| compound | space group | theory | result |
|---|---|---|---|
| La4HF3Cl8 | Imm2 | rVV10 | Voigt–Reuss–Hill shear modulus 16.68 GPa; Young's modulus (Voigt–Reuss–Hill average) 42.74 GPa; frequency of the highest optical mode at Γ in the computed cell 1071 1/cm; mixing energy relative to LaHCl2 and LaFCl2 in the P63/mmc structure 2.266 meV/atom; Poisson's ratio from the Hill-averaged bulk and shear moduli 0.281 |
| Cs2NaYCl6 (cesium sodium yttrium chloride) | Fm-3m | SevenNet-0 (machine-learned potential) | Voigt–Reuss–Hill shear modulus 8.50 GPa; Young's modulus (Voigt–Reuss–Hill average) 22.08 GPa; c11 33.15 GPa; c12 10.94 GPa; c44 7.10 GPa; Poisson's ratio from the Hill-averaged bulk and shear moduli 0.299 |
| Cs3KS2 | P-4m2 | DFT (PBEsol) | Voigt–Reuss–Hill shear modulus 5.98 GPa; Young's modulus (Voigt–Reuss–Hill average) 16.00 GPa; c11 24.41 GPa; c12 15.07 GPa; c13 10.11 GPa; c33 29.06 GPa |
| ScPtAl | Pnma | SevenNet-l3i5 (machine-learned potential) | Voigt–Reuss–Hill shear modulus 20.29 GPa; Young's modulus (Voigt–Reuss–Hill average) 57.86 GPa; Poisson's ratio from the Hill-averaged bulk and shear moduli 0.426; longitudinal wave velocity of the polycrystalline aggregate 4.351 km/s; polycrystalline transverse sound velocity 1.565 km/s; Debye characteristic temperature from elastic data 202.6 K |